Crystal & Case & Functional & Remark & Result \\
\hline
bare (100)-oriented copper surface & ordered monolayer of the alkyne C20H38 (R-C≡CH → RCC* + ½ H2, R = octadecyl), 4.51 molecules per nm², 2 per cell & r²SCAN+rVV10 on rev-vdW-DF2 geometries & this kind of calculation missed its lab check; such changes were mostly too negative & Φ_coated − Φ_uncoated -1.80 eV \\
bare (110)-oriented tungsten surface & ordered monolayer of the phosphonic acid C4H11O3P (R-PO(OH)2 → RPO3* + H2, R = butyl), 4.04 molecules per nm², 2 per cell & optB88-vdW on rev-vdW-DF2 geometries & this kind of calculation missed its lab check; such changes were mostly too negative; noisy by about 0.05 eV & Φ_coated − Φ_uncoated -1.67 eV \\
bare Ru(0001) & ordered monolayer of the phosphonic acid C8H19O3P (R-PO(OH)2 → RPO3* + H2, R = octyl), 3.17 molecules per nm², 1 per cell & rev-vdW-DF2 & this kind of calculation missed its lab check; such changes were mostly too negative & Φ_coated − Φ_uncoated -0.99 eV \\
bare α-Al2O3(0001) & ordered monolayer of the phosphonic acid C12H24F3O3P (R-PO(OH)2 → RPO3H* + H*, R = 12,12,12-trifluorododecyl, H* on a surface anion), 3.83 molecules per nm², 3 per cell & rev-vdW-DF2 & this kind of calculation missed its lab check; such changes were mostly too negative; includes a rearrangement of the surface & Φ_coated − Φ_uncoated (step in E_vac at zero band bending) 0.53 eV \\
bare Ta(110) & ordered monolayer of the carboxylic acid C13H26O2 (R-COOH → RCOO* + ½ H2, R = dodecyl), 3.72 molecules per nm², 2 per cell & r²SCAN+rVV10 on rev-vdW-DF2 geometries & this kind of calculation missed its lab check; such changes were mostly too negative; a carboxylate has bent over, and binds through its carbon too & Φ_coated − Φ_uncoated -1.54 eV \\
bare (110)-oriented molybdenum surface & ordered monolayer of the amine C8H19N (R-NH2 → RNH2*, R = octyl), 4.09 molecules per nm², 2 per cell & optB88-vdW on rev-vdW-DF2 geometries & this kind of calculation missed its lab check; such changes were mostly too negative; noisy by about 0.05 eV & Φ_coated − Φ_uncoated -2.44 eV \\
bare monoclinic HfO2(-111) substrate & ordered monolayer of the phosphonic acid C18H39O3P (R-PO(OH)2 → RPO3H* + H*, R = octadecyl, H* on a surface anion), 4.58 molecules per nm², 2 per cell & BEEF-vdW on rev-vdW-DF2 geometries & this kind of calculation missed its lab check; such changes were mostly too negative; a proton has passed between the heads, so the equation gives their average form & Φ_coated − Φ_uncoated (step in E_vac at zero band bending) -1.19 eV \\
bare anatase TiO2(101) & ordered monolayer of the alcohol C4H10O (R-OH → RO* + H*, R = butyl, H* on a surface anion), 5.17 molecules per nm², 2 per cell & optB88-vdW on rev-vdW-DF2 geometries & this kind of calculation missed its lab check; such changes were mostly too negative; protons moved, so the layer isn't quite the equation's product & Φ_coated − Φ_uncoated (step in E_vac at zero band bending) -2.14 eV \\
bare monoclinic ZrO2(-111) & ordered monolayer of the sulfonic acid C18H38O3S (R-SO3H → RSO3* + H*, R = octadecyl, H* on a surface anion), 2.25 molecules per nm², 1 per cell & BEEF-vdW on rev-vdW-DF2 geometries & this kind of calculation missed its lab check; such changes were mostly too negative & Φ_coated − Φ_uncoated (step in E_vac at zero band bending) -0.97 eV \\
unmodified TiN (100) surface & ordered monolayer of the alkyne C6H10 (R-C≡CH → RCC* + ½ H2, R = butyl), 4.48 molecules per nm², 2 per cell & rev-vdW-DF2 & this kind of calculation missed its lab check; such changes were mostly too negative & Φ_coated − Φ_uncoated 0.85 eV \\
unmodified Cu2O (111) surface & ordered monolayer of the sulfonic acid C8H18O3S (R-SO3H → RSO3* + H*, R = octyl, H* on a surface anion), 4.84 molecules per nm², 3 per cell & rev-vdW-DF2 & this kind of calculation missed its lab check; such changes were mostly too negative; a non-stoichiometric surface may be more stable; not every molecule is bonded to the surface; protons moved, so the layer isn't quite the equation's product; includes a rearrangement of the surface & Φ_coated − Φ_uncoated (step in E_vac at zero band bending) -0.65 eV \\
bare monoclinic WO3(001) substrate & ordered monolayer of the amine C10H6F17N (R-NH2 → RNH2*, R = 1H,1H,2H,2H-perfluorodecyl), 3.69 molecules per nm², 2 per cell & rev-vdW-DF2 & this kind of calculation missed its lab check; such changes were mostly too negative & Φ_coated − Φ_uncoated (step in E_vac at zero band bending) -0.62 eV \\